Calculated properties

crystal	space group	functional	result
HfZrPt	P4/mmm	DFT-r2SCAN	Hf 5d PDOS at EF (states/eV/Hf atom) 0.42; Zr 4d PDOS at EF (states/eV/Zr atom) 0.47; Pt 5d PDOS at EF (states/eV/Pt atom) 0.19
cesium barium zinc fluoride Cs₂BaZn₃F₁₂	R3̄m, No. 166	DFT-r2SCAN	Ba 5d PDOS at EF (states/eV/Ba atom) 0.008; Zn 3d PDOS at EF (states/eV/Zn atom) 0.41; F 2p PDOS at EF (states/eV/F atom) 0.24
barium rhodium gallium phosphide BaRh₂GaP	I4mm, No. 107	DFT-r2SCAN	Ba 5d PDOS at EF (states/eV/Ba atom) 0.16; Rh 4d PDOS at EF (states/eV/Rh atom) 0.20; Ga 4s PDOS at EF (states/eV/Ga atom) 0.048; Ga 4p PDOS at EF (states/eV/Ga atom) 0.16; P 3p PDOS at EF (states/eV/P atom) 0.21
La-Ag-Al compound La₃Ag₃Al₈	Immm, No. 71	DFT-r2SCAN	La 5d PDOS at EF (states/eV/La atom) 0.49; La 4f PDOS at EF (states/eV/La atom) 0.048; Ag 4d PDOS at EF (states/eV/Ag atom) 0.038; Al 3p PDOS at EF (states/eV/Al atom) 0.14
ZrFeGe2	Pbam	DFT-r2SCAN	Zr 4d PDOS at EF (states/eV/Zr atom) 0.50; Fe 3d PDOS at EF (states/eV/Fe atom) 0.83; Ge 4s PDOS at EF (states/eV/Ge atom) 0.031; Ge 4p PDOS at EF (states/eV/Ge atom) 0.18
Ag-Zn compound Ag₅Zn	P4/mmm, No. 123	DFT-r2SCAN	Ag 4d PDOS at EF (states/eV/Ag atom) 0.037; Zn 3d PDOS at EF (states/eV/Zn atom) 0.005
Mg6Cu16Si7	Fm-3m	DFT-r2SCAN	Cu 3d PDOS at EF (states/eV/Cu atom) 0.062; Si 3p PDOS at EF (states/eV/Si atom) 0.25
lanthanum uranium sulfide LaUS₃	Pnma, No. 62	DFT-r2SCAN	La 5d PDOS at EF (states/eV/La atom) 0.14; La 4f PDOS at EF (states/eV/La atom) 0.033; U 6d PDOS at EF (states/eV/U atom) 0.084; U 5f PDOS at EF (states/eV/U atom) 0.45; S 3p PDOS at EF (states/eV/S atom) 0.021
scandium selenide ScSe₅	Cmcm, No. 63	r2SCAN+rVV10	Sc 3d PDOS at EF (states/eV/Sc atom) 0.13; Se 4p PDOS at EF (states/eV/Se atom) 0.23
samarium iron silicide Sm₂Fe₃Si₅	P4/mnc, No. 128	DFT-r2SCAN	Sm 5d PDOS at EF (states/eV/Sm atom) 0.18; Fe 3d PDOS at EF (states/eV/Fe atom) 0.43; Si 3p PDOS at EF (states/eV/Si atom) 0.082
Rh2ZrAl	I4/mmm	DFT-r2SCAN	Rh 4d PDOS at EF (states/eV/Rh atom) 0.27; Zr 4d PDOS at EF (states/eV/Zr atom) 0.30; Al 3p PDOS at EF (states/eV/Al atom) 0.22
La2YP2	P4/mbm	r2SCAN+rVV10	La 5d PDOS at EF (states/eV/La atom) 0.99; La 4f PDOS at EF (states/eV/La atom) 0.12; Y 4d PDOS at EF (states/eV/Y atom) 1.28; P 3p PDOS at EF (states/eV/P atom) 0.089
gadolinium iron cobalt silicide GdFeCoSi₂	I4̄m2, No. 119	DFT-r2SCAN	Gd 5d PDOS at EF (states/eV/Gd atom) 0.48; Gd 4f PDOS at EF (states/eV/Gd atom) 0.031; Fe 3d PDOS at EF (states/eV/Fe atom) 0.74; Co 3d PDOS at EF (states/eV/Co atom) 0.43; Si 3p PDOS at EF (states/eV/Si atom) 0.15
Ti2Ta6V	C2/m	DFT-r2SCAN	Ti 3d PDOS at EF (states/eV/Ti atom) 1.53; Ta 5d PDOS at EF (states/eV/Ta atom) 1.02; V 3d PDOS at EF (states/eV/V atom) 1.05
Y-Rh-Pt compound Y₂RhPt₉	P4/mmm, No. 123	DFT-r2SCAN	Y 4d PDOS at EF (states/eV/Y atom) 0.21; Rh 4d PDOS at EF (states/eV/Rh atom) 1.52; Pt 5d PDOS at EF (states/eV/Pt atom) 0.80
cobalt iridium antimonide CoIrSb₂	P3̄m1, No. 164	DFT-r2SCAN	Co 3d PDOS at EF (states/eV/Co atom) 0.83; Ir 5d PDOS at EF (states/eV/Ir atom) 0.41; Sb 5s PDOS at EF (states/eV/Sb atom) 0.034; Sb 5p PDOS at EF (states/eV/Sb atom) 0.26
CoCr3(PO4)6	P1	r2SCAN+U	Co 3d PDOS at EF (states/eV/Co atom) 0.12; Cr 3d PDOS at EF (states/eV/Cr atom) 0.67; P 3p PDOS at EF (states/eV/P atom) 0.009; O 2p PDOS at EF (states/eV/O atom) 0.24
Ti-Pt compound TiPt₃	Pmmn, No. 59	DFT-r2SCAN	Ti 3d PDOS at EF (states/eV/Ti atom) 0.36; Pt 5d PDOS at EF (states/eV/Pt atom) 0.30
zirconium thallium hydride Zr₆Tl₂H	Fm3̄m, No. 225	DFT-r2SCAN	Zr 4d PDOS at EF (states/eV/Zr atom) 0.63; Tl 6s PDOS at EF (states/eV/Tl atom) 0.012; Tl 6p PDOS at EF (states/eV/Tl atom) 0.19; H 1s PDOS at EF (states/eV/H atom) 0.003
Y₆Ge₂BiTe₃	C2/m, No. 12	r2SCAN+rVV10	Te 5p PDOS at EF (states/eV/Te atom) 0.043
Ag-Au-Zn compound Ag₂Au₄Zn₉	P3̄m1, No. 164	DFT-r2SCAN	Ag 4d PDOS at EF (states/eV/Ag atom) 0.028; Au 5d PDOS at EF (states/eV/Au atom) 0.040; Zn 3d PDOS at EF (states/eV/Zn atom) 0.003
Fe4Ni3Pt	Pmma	DFT-r2SCAN	Fe 3d PDOS at EF (states/eV/Fe atom) 0.70; Ni 3d PDOS at EF (states/eV/Ni atom) 0.42; Pt 5d PDOS at EF (states/eV/Pt atom) 0.22
lanthanum nickel rhodium arsenide La₂Ni₃RhAs₄	P4̄m2, No. 115	DFT-r2SCAN	La 5d PDOS at EF (states/eV/La atom) 0.26; La 4f PDOS at EF (states/eV/La atom) 0.063; Ni 3d PDOS at EF (states/eV/Ni atom) 0.52; Rh 4d PDOS at EF (states/eV/Rh atom) 0.73; As 4s PDOS at EF (states/eV/As atom) 0.017; As 4p PDOS at EF (states/eV/As atom) 0.20
Sr-Ir-Au compound Sr₆IrAu₂	Pnnm, No. 58	DFT-r2SCAN	Sr 4d PDOS at EF (states/eV/Sr atom) 0.47; Ir 5d PDOS at EF (states/eV/Ir atom) 0.12; Au 5d PDOS at EF (states/eV/Au atom) 0.017